VAgO3 [No. 148] was studied in r2SCAN shifted to the HSE06 gap, where its onset of direct absorption at 1 per μm equals 2.78 eV, its theoretical onset above band gap equals 0.10 eV, its onset of direct absorption at 10 per μm equals 3.06 eV, its direct absorption at 589 nm equals 0.00 per μm and its efficiency of an ideal solar cell 0.5 μm thick by direct absorption equals 7.1 %.